HISS gives O-site F in amorphous Ga-Zn mixed oxide ([Ga]:[Zn] = 2:1) (remark: a learned potential made the glass; not checked against measurements) a standard deviation across sites of the reaction energy ΔE for V_O (q = 0) + ½F2 → filled vacancy (q = +1) at EF = E_CBM of 0.42 eV and a standard deviation across sites of the reaction energy ΔE for V_O (q = +2) + ½F2 → filled vacancy (q = +1) at EF = E_CBM of 0.49 eV.